{"formula": "ScZr2Ni", "sg": "Cmcm", "xc": "r²SCAN", "density ρ [g cm⁻³]": 5.97, "energy relative to the most stable decomposition products [meV atom⁻¹]": 52, "atomization energy per atom [eV atom⁻¹]": 5.23, "density of states at the Fermi energy [per eV per atom]": 0.93}
{"formula": "α-Bi2Se3", "case": "spin-restricted", "xc": "r2SCAN+D4", "density ρ [g cm⁻³]": 7.41, "measured": "Bi2Se3 (R-3m): density 7500 kg/m³"}
{"formula": "BaCuSb", "sg": "P6_3/mmc", "xc": "r2SCAN+rVV10", "density ρ [g cm⁻³]": 6.22, "energy relative to the most stable decomposition products [meV atom⁻¹]": -22, "atomization energy per atom [eV atom⁻¹]": 3.89, "density of states at the Fermi energy [per eV per atom]": 0.06}
{"formula": "Sc2SiS", "sg": "R-3m", "xc": "r²SCAN", "density ρ [g cm⁻³]": 3.24, "energy relative to the most stable decomposition products [meV atom⁻¹]": 81, "atomization energy per atom [eV atom⁻¹]": 5.34, "density of states at the Fermi energy [per eV per atom]": 0.24}
{"formula": "InO", "sg": "I4/mmm", "xc": "r²SCAN", "density ρ [g cm⁻³]": 5.96, "energy relative to the most stable decomposition products [meV atom⁻¹]": -4, "atomization energy per atom [eV atom⁻¹]": 4.15}
{"formula": "Hf2SnO5", "sg": "Pmmn", "xc": "r²SCAN", "density ρ [g cm⁻³]": 8.84, "atomization energy per atom [eV atom⁻¹]": 6.74}
{"formula": "Sr3MgIrO6", "sg": "R-3c", "xc": "r²SCAN", "density ρ [g cm⁻³]": 6.41, "energy relative to the most stable decomposition products [meV atom⁻¹]": -6, "atomization energy per atom [eV atom⁻¹]": 5.34}
{"formula": "Y3ThAs4", "sg": "Cmmm", "xc": "r2SCAN+rVV10", "density ρ [g cm⁻³]": 6.61, "energy relative to the most stable decomposition products [meV atom⁻¹]": 1, "atomization energy per atom [eV atom⁻¹]": 5.74, "density of states at the Fermi energy [per eV per atom]": 0.22}
{"formula": "AgCuGa2O4", "sg": "P-6m2", "xc": "r²SCAN", "density ρ [g cm⁻³]": 6.78, "energy relative to the most stable decomposition products [meV atom⁻¹]": 29, "atomization energy per atom [eV atom⁻¹]": 4.41}
{"formula": "Nb4AlSb2", "sg": "I4/mcm", "xc": "r²SCAN", "density ρ [g cm⁻³]": 7.75, "energy relative to the most stable decomposition products [meV atom⁻¹]": -15, "atomization energy per atom [eV atom⁻¹]": 5.32, "density of states at the Fermi energy [per eV per atom]": 0.29}
{"formula": "hexagonal Tb(OH)3", "sg": "P6_3/m", "xc": "r²SCAN", "density ρ [g cm⁻³]": 5.74, "energy relative to the most stable decomposition products [meV atom⁻¹]": -28, "measured": "density 5.72 g/cm³"}
{"formula": "La3Fe5O12", "sg": "Ia-3d", "xc": "r²SCAN", "density ρ [g cm⁻³]": 5.72, "energy relative to the most stable decomposition products [meV atom⁻¹]": 5, "atomization energy per atom [eV atom⁻¹]": 5.97}
{"formula": "Ca2GaPbN", "sg": "P2_1/m", "xc": "r2SCANh", "density ρ [g cm⁻³]": 5.65, "energy relative to the most stable decomposition products [meV atom⁻¹]": 34}
{"formula": "Sc8NiIn23", "sg": "P4/mmm", "xc": "r²SCAN", "density ρ [g cm⁻³]": 7.21, "energy relative to the most stable decomposition products [meV atom⁻¹]": 16, "atomization energy per atom [eV atom⁻¹]": 3.27, "density of states at the Fermi energy [per eV per atom]": 0.35}
{"formula": "NdAu2Ge2", "sg": "I4/mmm", "xc": "r²SCAN", "density ρ [g cm⁻³]": 11.14, "energy relative to the most stable decomposition products [meV atom⁻¹]": 10, "density of states at the Fermi energy [per eV per atom]": 0.25}
{"formula": "NbCoSn half-Heusler", "xc": "r2SCAN+rVV10", "density ρ [g cm⁻³]": 8.69, "energy relative to the most stable decomposition products [meV atom⁻¹]": -145, "atomization energy per atom [eV atom⁻¹]": 5.40, "measured": "density 8.54 g/cm³ (MgAgAs type, X-ray density)"}
{"formula": "BaPtSn3", "sg": "Cmmm", "xc": "r2SCAN+rVV10", "density ρ [g cm⁻³]": 8.24, "atomization energy per atom [eV atom⁻¹]": 4.42, "density of states at the Fermi energy [per eV per atom]": 0.363}
{"formula": "CaRhIn4", "sg": "Pmma", "xc": "r²SCAN", "density ρ [g cm⁻³]": 7.24, "energy relative to the most stable decomposition products [meV atom⁻¹]": -6, "atomization energy per atom [eV atom⁻¹]": 3.38, "density of states at the Fermi energy [per eV per atom]": 0.21}
{"formula": "Ti16Fe15As", "sg": "Fm-3m", "xc": "r²SCAN", "density ρ [g cm⁻³]": 6.36, "energy relative to the most stable decomposition products [meV atom⁻¹]": 40, "atomization energy per atom [eV atom⁻¹]": 4.87, "density of states at the Fermi energy [per eV per atom]": 0.64}
{"formula": "TiNiSi-type LaPdSn", "xc": "r2SCAN+rVV10", "density ρ [g cm⁻³]": 8.33, "energy relative to the most stable decomposition products [meV atom⁻¹]": 18, "atomization energy per atom [eV atom⁻¹]": 5.03, "density of states at the Fermi energy [per eV per atom]": 0.79}
{"formula": "Nb2PtTe6", "sg": "C2/m", "xc": "optB86b-vdW", "density ρ [g cm⁻³]": 7.88, "energy relative to the most stable decomposition products [meV atom⁻¹]": 45, "density of states at the Fermi energy [per eV per atom]": 0.21}
{"formula": "La5Ge2C2", "sg": "Pnma", "xc": "r2SCAN+rVV10", "density ρ [g cm⁻³]": 6.26, "energy relative to the most stable decomposition products [meV atom⁻¹]": 88, "atomization energy per atom [eV atom⁻¹]": 5.54, "density of states at the Fermi energy [per eV per atom]": 0.56}
{"formula": "B1 ZrC", "xc": "r²SCAN", "density ρ [g cm⁻³]": 6.56, "atomization energy per atom [eV atom⁻¹]": 7.65, "density of states at the Fermi energy [per eV per atom]": 0.129, "measured": "density 6.66 g/cm³ (face-centred cubic, ceramic), cohesive energy 7.79 eV per atom (NaCl type)"}
{"formula": "Cu2CdIn2Se5", "sg": "Cm", "xc": "r2SCAN+rVV10", "density ρ [g cm⁻³]": 5.73, "energy relative to the most stable decomposition products [meV atom⁻¹]": 11, "atomization energy per atom [eV atom⁻¹]": 3.40}